Simulation summary

## B₂PAs (P4̄m2, #115), -1.5% equibiaxial strain in (100)
PBEsol results
energy relative to the unstrained cell: 7.176 meV/atom
mean in-plane stress, positive in tension: -6.268 GPa

## HgGeS (P3m1), +1.2% biaxial strain in the (0001) plane
optB86b-vdW results
energy relative to the unstrained cell: 1.010 meV/atom
mean in-plane stress, positive in tension: 0.543 GPa

## platinum boride (Pt₂B) (P6₃/mmc, #194), +2.25% equibiaxial strain in (0001)
HSE06 results
remark: doubtful
energy relative to the unstrained cell: 12.46 meV/atom

## SrCaGe₂Se₄ (P2/m, #10), under biaxial strain of +2.4% in the (001) plane, other dimensions fixed
PBEsol results
energy relative to the unstrained cell: 10.32 meV/atom
mean in-plane stress, positive in tension: 2.647 GPa

## Al₃NP₂ (P4̄m2, #115), uniaxial strain ε = -1.5% along [001]
r2SCAN results
energy relative to the unstrained cell: 1.066 meV/atom
uniaxial stress, positive in tension: -1.319 GPa

## cadmium mercury selenide (Cd₃Hg₂Se₅) (I4̄m2, #119), uniaxial strain ε = -1% along [100]
MACE-MPA-0+D3(BJ) (machine-learned potential) results
energy relative to the unstrained cell: 0.271 meV/atom
uniaxial stress, positive in tension: -0.301 GPa

## calcium zirconium hafnium oxide (CaZrHf₂O₇) (C2, #5), -1% equibiaxial strain in (001)
r2SCAN results
energy relative to the unstrained cell: 1.876 meV/atom
mean in-plane stress, positive in tension: -1.973 GPa

## LaPd4Zn (Cmmm), -1.5% biaxial strain in the (100) plane
PET-OMat-S (machine-learned potential) results
energy relative to the unstrained cell: 5.178 meV/atom
mean in-plane stress, positive in tension: -3.036 GPa

## CsKSb₂SSe₃ (P1, #1), -1.5% equibiaxial strain in (001)
SevenNet-0 (machine-learned potential) results
energy relative to the unstrained cell: 0.830 meV/atom
mean in-plane stress, positive in tension: -0.231 GPa

## Mg₂Zn₂S₃Se (P3m1, #156), uniaxial strain ε = -1% along [112̄0]
r2SCAN results
energy relative to the unstrained cell: 0.492 meV/atom
uniaxial stress, positive in tension: -0.720 GPa

## sodium lead sulfide (Na₂Pb₂S₃) (C2/m, #12), uniaxial strain ε = +1.5% along [001]
r2SCAN+rVV10+SOC results
energy relative to the unstrained cell: 0.497 meV/atom
uniaxial stress, positive in tension: 0.387 GPa

## AlInGa₂As₃Sb (Amm2, #38), +4.5% equibiaxial strain in (001)
PBEsol results
energy relative to the unstrained cell: 25.91 meV/atom
mean in-plane stress, positive in tension: 3.394 GPa

## orthorhombic LaTaO₄, +1.5% equibiaxial strain in (100)
PBEsol results
energy relative to the unstrained cell: 3.926 meV/atom
mean in-plane stress, positive in tension: 3.041 GPa

## wurtzite GaN (P63mc), +3% biaxial strain in the (11-20) plane
Tersoff (force field) results
energy relative to the unstrained cell: 22.76 meV/atom
mean in-plane stress, positive in tension: 10.39 GPa

## tungsten oxide (WO₃) (P4̄2₁m, #113), -1.5% equibiaxial strain in (100)
PET-OMat-S (machine-learned potential) results
remark: doubtful
energy relative to the unstrained cell: 7.372 meV/atom
mean in-plane stress, positive in tension: -5.585 GPa

## Ra₂LaSbO₆ (R3̄, #148), uniaxial strain ε = +1.5% along [112̄0]
PBEsol results
energy relative to the unstrained cell: 1.564 meV/atom
uniaxial stress, positive in tension: 2.043 GPa